1. amorphous TiO2 with 4.1 OH per nm², tricarbonyl(trimethylenemethane)ruthenium adsorbed on a full inhibitor layer of trimethoxy(propyl)silane (bound by Si(nPr)(OMe)3 + H* → SiC5H13O2* + CH4O; 2.0 per nm²), 1.46 nm² cell, gas at 10 Pa: transition-state theory on ωB97M-V//r²SCAN+rVV10 (remark: not checked against measurements; one patch of a glass that a learned potential made; with estimated vibrations) log10 of the equilibrium fractional coverage of the molecular (non-dissociated) precursor state at 250 °C, ignoring its reactions -7.5
2. fcc calcium (Fm3̄m, no. 225): LAK (remark: not checked against measurements) ballistic-limit conductance per cross-sectional area, current crossing the (001) plane 0.550 ×10¹⁵ S/m², ballistic-limit conductance per cross-sectional area, current crossing the (110) plane 0.524 ×10¹⁵ S/m², ballistic-limit conductance per cross-sectional area, current crossing the (111) plane 0.520 ×10¹⁵ S/m², ballistic conductance per area, mean over all planes 0.530 ×10¹⁵ S/m²
3. vanadium trialuminide (Al₃V) (I4/mmm, no. 139), D0_22 phase at stoichiometry: RPBE + transition-state theory with r²SCAN vibrations (remark: the same calculation in r2SCAN missed its lab check on diffusion in compounds; a lower path may exist) in-plane (basal) diffusion activation energy Q of Al at 300 °C (net atomic transport, not tracer) 2.32 eV, log10 of the mass-transport (not tracer) diffusion coefficient of Al in cm²/s at 100 °C in the basal plane -32.5, log10 of the mass-transport (not tracer) diffusion coefficient of Al in cm²/s at 300 °C in the basal plane -21.6, log10 of the mass-transport (not tracer) diffusion coefficient of Al in cm²/s at 400 °C in the basal plane -18.6
4. InGaZnO₄ (amorphous), Ga atom (neighbours O at 1.84, 1.85 and 1.87 Å; H at 1.59 Å; nearest metal Zn at 2.69 Å; 1.59 Å from the defect) at an O vacancy holding two H (charge 0; as two H on metals; the missing O was bonded to 1 In, 1 Ga and 1 Zn; nearest metals Ga at 1.9 Å, Zn at 2.3 Å, In at 2.5 Å, Ga at 2.8 Å and Ga at 3.1 Å): HSE06 ΔSCF on r²SCAN geometries (remark: not checked against measurements; a learned potential made the glass; includes a lasting rearrangement of the glass) Ga 2p core-level binding energy shift relative to the Ga average in the defect-free film -0.09 eV
5. La,F-codoped polar orthorhombic ZrO₂ (Pca2₁) with La on 12.5% of cation sites and F on 6.25% of anion sites, no applied stress, one quasirandom Zr₂₈La₄O₆₀F₄ supercell, lowest-energy route found for polarity inversion of 32 f.u., path unconstrained: LDA (remark: not checked against measurements) ferroelectric switching barrier 37.3 meV per formula unit
6. aqueous-phase H₃PO₄-mediated hydrolysis of the Si–N linkage in hydrogen-rich nitride or polysilazane modeled as the SiH₂(NH₂)-NHSiH₃ cluster, extra explicit waters: 3, etchant: 1 M, mechanism: associative: ωB97M-V/SMD//B3LYP-D4 (remark: this method missed its lab check; no saddle was found, so a constrained structure stands in for it) electronic energy of the sixth transition state relative to the separated reactants (Si-N breaks) -72.2 kJ/mol
7. gas-phase reaction ScCp2Cl → ScCp2 + Cl: CCSD(T)//PBE0-D3(BJ) (remark: not checked against measurements) 298 K enthalpy of reaction 494.6 kJ mol⁻¹
8. H_O in a-InZnO (In:Zn = 1:3), site average: HSE06 (remark: a learned potential made the glass; not checked against measurements; the RPA puts such levels lower in energy; some of its traps are shallow in r2SCAN, and may ionise in a larger cell) transition level (+1/-1) below Ec -1.03 eV, E_CBM − ε(+1/-1), with any energy-lowering hop made in each charge state -1.09 eV
9. the reaction CF3C(O)O* → CF3CO* + O* on Ru(0001): rev-vdW-DF2 (remark: not checked against measurements) ΔE of reaction with adsorbates at infinite separation -0.43 eV
10. the gas-phase dissociative ionization e⁻ + CuHCl → CuH + Cl⁺ + 2 e⁻: CCSD(T)//ωB97X-D3(BJ) (remark: not checked against measurements) thermochemical threshold at 0 K 15.29 eV
11. amorphous In-Ga-Zn oxide (In:Ga:Zn = 4:2:3), O atom (bonded to 2 In and 1 Zn; 3.42 Å from the defect) at interstitial H (charge -1; as H on metal; nearest metals In at 1.8 Å, In at 2.2 Å, Zn at 2.4 Å, In at 2.5 Å and In at 3.1 Å): r2SCAN (remark: not checked against measurements; a learned potential made the glass; usually not the lowest form at this charge; without the cell's charged background, about 0.2 eV higher per unit of positive charge; with the core hole its sign may differ) ΔEB(O 1s, initial state) with respect to the pristine-film O average -0.45 eV, initial-state O 1s core-level binding energy shift relative to the same atom in the defect-free structure -0.19 eV
12. native-oxide Si-H bond rupture by HCl in aqueous media (Si(OSiH₃)₃-H cluster model of the oxide on silicon), 3 extra explicit H2O, [preassociated etchant] = 1 M, direct route, no adduct: ωB97M-V/SMD//B3LYP-D4 (remark: this method missed its lab check; the change with temperature is unreliable) Gibbs free energy of activation ΔG‡ at 80 °C for the greatest climb from the reactants or any previously reached minimum 142.6 kJ mol⁻¹, log10(k_Eyring/s⁻¹) per bond at 80 °C with 1 mol/L pre-associated etchant -8.2
13. bare Cu(111), reaction Hf(MeCp)2Me(OMe) → Hf(MeCp)2(OMe)* + Me* (Hf(MeCp)2Me(OMe) = methoxo(methyl)bis(methylcyclopentadienyl)hafnium) at a full inhibitor layer of ethanol (bound by EtOH → C2H5O* + ½ H2; 4.7 per nm²), 1.48 nm² cell: rev-vdW-DF2//r²SCAN+rVV10 (remark: not checked against measurements; a product has no bond to the surface, and might desorb; the inhibitors move aside, over an unknown barrier) reaction energy to the adsorbed products, relative to the separated reactants 0.96 eV
14. single O atom inserted into amorphous Ta₄N₅, averaged over supercells, no ZPE correction: RPBE on rescaled r²SCAN geometries (remark: not checked against measurements; a most stable site has a host atom moved to another place, and a lower one may have been missed; a lower path may have been missed; for H in metallic glasses such barriers are mostly above the measured ones; a learned potential made the glass) diffusion energy barrier 3.05 eV
15. WPt2 (Immm), axes a < b < c: RPBE + Boltzmann transport with electron-phonon scattering (remark: the same calculation in r2SCAN missed its lab check) ρa(295 K), phonon-limited 9.88 μΩ-cm, electrical resistivity due to phonon scattering at 295 K, current along b 21.0 μΩ-cm, electron-phonon resistivity at 295 K along [001] 38.8 μΩ-cm, phonon-limited ρ (295 K, from direction-averaged σ) 17.2 μΩ-cm, electron mean free path λ at 295 K, from the ρλ product and the phonon-limited resistivity 5.25 nm
16. atomic N adsorbed on Ir(111), with a quarter layer of O in fcc hollows (2×2), coverage 0.98 per nm²: r²SCAN+rVV10 surface distortion energy 0.28 eV, interaction energy between the deformed adsorbate and the deformed surface -4.96 eV, ΔEc,nl on adsorption (nonlocal dispersion term) -0.13 eV, zero-point energy change upon adsorption (ΔZPE) 0.09 eV, highest harmonic vibrational frequency of the adsorbate 614 cm^-1